DFT results

1. monoclinic HfO2, point defect Rh_Hf, lowest-energy configuration for each charge state: HSE06 (remark: not checked against measurements) relaxation volume ΔV_rel of the -1 charge state, Fermi energy at the valence band edge -0.3 Å³, ΔV_rel (q = -1, EF = EC) -0.4 Å³, change in formation energy per unit tensile biaxial strain in the (001) plane for charge state -1 with the Fermi level at the valence band maximum 38 meV/%, formation energy change per unit tensile strain under [100] uniaxial stress, q = -1, EF at the valence band maximum -42 meV/%
2. GaN, V_Ga–O_N, lowest-energy configuration for each charge state: HSE06 (remark: the spin is unsure; not checked against measurements) relaxation volume of the defect with charge 0 2.6 Å³, slope of the defect formation energy versus biaxial strain in the (001) plane (tensile positive) for charge state 0 -62 meV/%, lowest slope of formation energy vs. tensile strain among defect orientations, uniaxial stress along [100], charge 0 -32 meV/%, maximum ∂E_form/∂ε over orientations, uniaxial tension along [100] with lateral relaxation, charge state 0 0 meV/%
3. C (Fd-3m), point defect Cd_C, lowest-energy configuration for each charge state: r²SCAN relaxation volume ΔV_rel of the +1 charge state, Fermi energy at the valence band edge 15.1 Å³, ΔV_rel (q = +1, EF = EC) 15.9 Å³, change in formation energy per unit tensile biaxial strain in the (001) plane for charge state +1 with the Fermi level at the valence band maximum -758 meV/%, formation energy change per unit tensile strain under [110] uniaxial stress, q = +1, EF at the valence band maximum -374 meV/%
4. beta-Ga2O3, N_O–F_O, lowest-energy configuration for each charge state: r²SCAN (remark: the pair may not be bound; not checked against measurements) relaxation volume ΔV_rel of the +2 charge state, Fermi energy at the valence band edge 5.1 Å³, ΔV_rel (q = +2, EF = EC) 19.6 Å³, change in formation energy per unit tensile biaxial strain in the (001) plane for charge state +2 with the Fermi level at the valence band maximum -215 meV/%, formation energy change per unit tensile strain under [100] uniaxial stress, q = +2, EF at the valence band maximum -90 meV/%
5. bixbyite In2O3 (Ia-3), Na on In's site, in its lowest form at each charge: r²SCAN (remark: not checked against measurements) relaxation volume of the defect with charge 0 2.2 Å³, lower bound over defect orientations of the formation energy change per unit tensile biaxial strain in the (001) plane, defect charge 0 -90 meV/%, max. slope of formation energy vs. (001) biaxial tensile strain across orientational variants of the defect, charge 0 96 meV/%, lowest slope of formation energy vs. tensile strain among defect orientations, uniaxial stress along [110], charge 0 -31 meV/%, maximum ∂E_form/∂ε over orientations, uniaxial tension along [110] with lateral relaxation, charge state 0 76 meV/%
6. Nb (Im-3m), point defect Mo_Nb: r²SCAN relaxation volume in a 216-site supercell -2.9 Å³, shortest defect–Nb distance 2.81 Å, net atomic charge of the Mo defect atom from Bader analysis -0.75 e
7. anatase TiO2, V_O–Al_Ti, lowest-energy configuration for each charge state: HSE06 (remark: not checked against measurements) relaxation volume ΔV_rel of the +2 charge state, Fermi energy at the valence band edge 7.2 Å³, ΔV_rel (q = +2, EF = EC) 6.8 Å³
8. alpha-quartz SiO2 (P3_221), point defect O_i, lowest-energy configuration for each charge state: HSE06 (remark: not checked against measurements) relaxation volume ΔV_rel of the -2 charge state, Fermi energy at the valence band edge 27.0 Å³, ΔV_rel (q = -2, EF = EC) -6.7 Å³, change in formation energy per unit tensile biaxial strain in the (001) plane for charge state -2 with the Fermi level at the valence band maximum -161 meV/%, strain sensitivity of the defect formation energy under [100] uniaxial tensile stress, signed minimum over orientations (q = -2, Fermi level at VBM) -83 meV/%, strain coefficient of the formation energy (tension positive) for uniaxial loading along [100] with free lateral relaxation, most positive over orientations, charge -2, Fermi level at EV -69 meV/%
9. 4H-SiC (P6_3mc), V_Si–O_C, lowest-energy configuration for each charge state: DD-r2SCAN (remark: not checked against measurements) relaxation volume ΔV_rel of the +1 charge state, Fermi energy at the valence band edge 0.4 Å³, ΔV_rel (q = +1, EF = EC) 0.9 Å³, change in formation energy per unit tensile biaxial strain in the (001) plane for charge state +1 with the Fermi level at the valence band maximum -73 meV/%, strain sensitivity of the defect formation energy under [100] uniaxial tensile stress, signed minimum over orientations (q = +1, Fermi level at VBM) -59 meV/%, strain coefficient of the formation energy (tension positive) for uniaxial loading along [100] with free lateral relaxation, most positive over orientations, charge +1, Fermi level at EV 31 meV/%
10. NiSi2 (Fm-3m), Sn on Si's site: RPBE (remark: not checked against measurements) relaxation volume 12.1 Å³, biaxial strain coefficient of the formation energy, (001) plane, tensile strain positive -60 meV/%, strain derivative of the defect formation energy under uniaxial tension along [100] -18 meV/%
11. theta-Al2O3 (C2/m), vacancy of O, in its lowest form at each charge: DD-r2SCAN (remark: not checked against measurements) relaxation volume ΔV_rel of the -1 charge state, Fermi energy at the valence band edge 0.9 Å³, ΔV_rel (q = -1, EF = EC) -6.3 Å³
12. W (Im-3m), Cu on W's site: r²SCAN (remark: the same calculation in PBEsol missed its lab check) relaxation volume -3.0 Å³, biaxial strain coefficient of the formation energy, (110) plane, tensile strain positive 72 meV/%, strain derivative of the defect formation energy under uniaxial tension along [100] 28 meV/%
13. Si, point defect Pt_Si, lowest-energy configuration for each charge state: r²SCAN relaxation volume ΔV_rel of the +1 charge state, Fermi energy at the valence band edge -1.2 Å³, ΔV_rel (q = +1, EF = EC) -4.0 Å³, lower bound over defect orientations of the formation energy change per unit tensile biaxial strain in the (001) plane, charge +1, Fermi level at VBM -32 meV/%, biaxial strain coefficient of the defect formation energy ((001) plane, tensile positive), highest value over all orientations, charge state +1, Fermi energy at the valence-band edge 29 meV/%, strain sensitivity of the defect formation energy under [110] uniaxial tensile stress, signed minimum over orientations (q = +1, Fermi level at VBM) -59 meV/%, strain coefficient of the formation energy (tension positive) for uniaxial loading along [110] with free lateral relaxation, most positive over orientations, charge +1, Fermi level at EV 30 meV/%
14. Ru2Si (Pnma), point defect O_Si: r²SCAN relaxation volume in a 192-site supercell -2.3 Å³, shortest defect–Ru distance 2.06 Å, O defect-atom offset from the site center, Δr 0.61 Å, net atomic charge of the O defect atom from Bader analysis -0.93 e
15. zinc-blende SiGe (F-43m), vacancy of Ge next to a vacancy of Si, an ordered alloy, in its lowest form at each charge: HSE06 (remark: the spin is unsure; not checked against measurements) relaxation volume ΔV_rel of the -1 charge state, Fermi energy at the valence band edge -34.8 Å³, ΔV_rel (q = -1, EF = EC) -32.0 Å³, lower bound over defect orientations of the formation energy change per unit tensile biaxial strain in the (001) plane, charge -1, Fermi level at VBM 118 meV/%, biaxial strain coefficient of the defect formation energy ((001) plane, tensile positive), highest value over all orientations, charge state -1, Fermi energy at the valence-band edge 354 meV/%, strain sensitivity of the defect formation energy under [110] uniaxial tensile stress, signed minimum over orientations (q = -1, Fermi level at VBM) 26 meV/%, strain coefficient of the formation energy (tension positive) for uniaxial loading along [110] with free lateral relaxation, most positive over orientations, charge -1, Fermi level at EV 315 meV/%
16. rock salt TiC (Fm-3m), point defect B_C: RPBE (remark: not checked against measurements) relaxation volume 2.4 Å³, biaxial strain coefficient of the formation energy, (001) plane, tensile strain positive -55 meV/%, strain derivative of the defect formation energy under uniaxial tension along [100] -22 meV/%